{"formula": "Fe3Pt2Pd", "sg": "P4/mmm", "case": "(110)-oriented surface, slab thickness = 7.6 Å", "xc": "HISS", "DOS near E_F (about ±0.2 eV) [states/eV per atom]": 0.269, "degree of spin polarisation around E_F [%]": -34.22, "maximum local spin moment [Bohr magnetons]": 3.568}
{"formula": "AgOF", "sg": "C2/m", "case": "(010)-oriented surface, slab thickness = 7.2 Å", "xc": "PBEsol", "remark": "doubtful: the cell's symmetry or starting geometry may have kept it from a lower structure", "DOS near E_F (about ±0.2 eV) [states/eV per atom]": 0.742}